First-principles data

the strontium tantalum oxide Sr<sub>4</sub>Ta<sub>3</sub>O<sub>10</sub> (space group I4/mmm) was studied in r2SCAN, where its 5d-projected electron count per Ta site in the occupied bands equals 2.9, its normalized first moment of the occupied Ta 5d projected density of states about E<sub>F</sub> equals -6.09 eV, its 2p-projected electron count per O site in the occupied bands equals 5.1 and its normalized first moment of the occupied O 2p projected density of states about E<sub>F</sub> equals -6.75 eV.